Computed values

According to r2SCAN+rVV10, layered hexagonal (held flat) AlN with Er on 41.7% of the cation sites (stress-free, one quasi-random Al28Er20N48 cell) has an average Bader charge of Al of 2.48 e, an average Bader charge of Er of 1.90 e and an average Bader charge of N of -2.24 e.
According to RPBE//rev-vdW-DF2, the reaction C2* → 2 C* on Mo(321) has an activation energy (Ea) relative to the adsorbed reactant state of 1.64 eV.
According to binary-encounter-Bethe (BEB) theory on Hartree-Fock orbitals with an ωB97M-V threshold, gaseous MnBr(CO)4 (name: bromotetracarbonylmanganese) (remark: not checked against measurements; its ionization threshold is unsure; Hartree-Fock's electronic state may differ from DFT's) has an electron-impact ionisation rate coefficient for Maxwellian electrons at kT = 2 eV of 4.2e-16 m³/s, an electron-impact ionisation rate coefficient for Maxwellian electrons at kT = 3 eV of 3e-15 m³/s, an electron-impact ionisation rate coefficient for Maxwellian electrons at kT = 5 eV of 1.8e-14 m³/s and an electron-impact ionisation rate coefficient for Maxwellian electrons at kT = 10 eV of 9.8e-14 m³/s.
At the HSE06 on r2SCAN geometries level, an In atom (bonded to 5 O; 2.29 Å from the defect) at an O vacancy (charge +2; the missing O was bonded to 1 In, 1 Ga and 1 Zn; nearest metals Zn at 1.7 Å, In at 2.3 Å, Ga at 2.3 Å, Ga at 3.3 Å and Zn at 3.5 Å) in low-density non-crystalline InGaZnO4 (mass density 4.75 g/cm³) (remark: such values missed their lab check, which had only other elements; a learned potential made the glass) shows a ¹¹⁵In NQCC (C_Q) of 315 MHz.
According to ωB97M-V//ωB97X-D3(BJ), the I⁺ + Ti + 2e⁻ channel in the electron ionization of gas-phase TiI (remark: not checked against measurements; includes a large, rough spin-orbit shift; a ground state's spin is unsure) has a thermodynamic threshold energy at 0 K of 13.17 eV.
At the HSE06 band edges on the r2SCAN+rVV10 line-up level, tetragonal (P4mm) BaTiO3(001) sandwiched between RuO2-terminated SrRuO3(001) electrodes under short-circuit conditions (17 cation planes thick, ending in BaO, cubic perovskite SrRuO3 strained to fit the film, abrupt single-domain model, with Ca in place of all the outermost cations at its top interface, polarized away from the top interface) (remark: this method missed its lab check; sensitive to spin; a band edge is near the Fermi level in r2SCAN+rVV10, so carriers may spill into the film) shows an electron barrier height for polarization directed away from the interface of 1.45 eV, a Φn (P pointing toward the interface) of 0.69 eV, a φBp at the interface where P points from the electrode into the film of 1.86 eV and a Φp (P pointing toward the interface) of 2.62 eV.
According to ωB97M-V/C-PCM//B3LYP-D4, HBr-mediated Ti–O bond scission in the TiO2 model cluster Ti(OH)3-OTi(OH)3 in water (3 further explicit waters, etchant at 1 mol/L, its parts already together, a path on which the metal first binds the new group) (remark: this method missed its lab check; includes the metal's uptake of water; the metal may hold too few waters; forms with a further bridge, which can be much lower, were left out) has a free energy of the pre-reaction complex with respect to the isolated reactants at 25 °C of -23.5 kJ mol⁻¹, a Gibbs free energy difference ΔG at 25 °C of transition state 1 (Ti-Br formation accompanied by H transfer) with respect to the sum of the isolated reactants of 36.3 kJ mol⁻¹, a ΔG of the intermediate vs. separated reactants (bond intact, new ligand other than H2O on the metal, 25 °C) of 5.0 kJ mol⁻¹, a ΔG_TS2 relative to the free reactants (Ti-O breaking, T = 25 °C) of 32.4 kJ mol⁻¹ and a Gibbs free energy of the product complex relative to the separated reactants at 25 °C of 28.3 kJ mol⁻¹.
At the r²SCAN level, the (O_{F}–O_{F}) defect complex in fluorite calcium difluoride (charge 0) (remark: such values missed their lab check, which had only other elements) shows a Ca 2p binding-energy shift from the defect-free crystal in the initial-state approximation (average of 2 atoms 2.1 Å from the defect center) of -0.70 eV, a F 1s binding-energy shift from the defect-free crystal in the initial-state approximation (average of 8 atoms 3.1 Å from the defect center) of -0.01 eV, a Ca 2p binding-energy shift from the defect-free crystal in the initial-state approximation (average of 2 atoms 3.2 Å from the defect center) of 0.15 eV, a Ca 2p binding-energy shift from the defect-free crystal in the initial-state approximation (average of 2 atoms 3.3 Å from the defect center) of 0.15 eV and a F 1s binding-energy shift from the defect-free crystal in the initial-state approximation (average of 2 atoms 3.9 Å from the defect center) of 0.18 eV.